Computed values

When a sheet of SnBiSbTe4 (+3% biaxial strain in its plane) is calculated with DFT-PBEsol, the CBM depth below vacuum is 4.80 eV. When a sheet of Sb2S3 (-2% uniaxial strain in its plane, at right angles to a shortest lattice vector) is calculated with DFT (LDA), the CBM depth below vacuum is 4.52 eV.